| compound | symmetry | system | functional | result |
|---|---|---|---|---|
| SnPb₃Se₃Te | Amm2 | Na_{Pb} center (next to 4 Se and 2 Te), 1 in every 12 substituted | GGA-PBEsol | substitution energy -0.62 eV |
| RuCo2Ni2 | C2/m | (100) surface, 10.8 Å film | PBEsol+DMFT | largest screened d-shell local moment in the paramagnetic phase 0.986 μ_B; largest equal-time local magnetic moment of any d shell 1.680 μ_B; mass enhancement m*/m 2.261 |
| Mn₅VTa₄ | P4/mmm | (1 0 1) slab, film 8.8 angstroms in thickness | r²SCAN | workfunction 3.86 eV |
| RbK2NbO4 | I-42m | (100) surface, 5.9 Å film | HISS | IP 6.05 eV |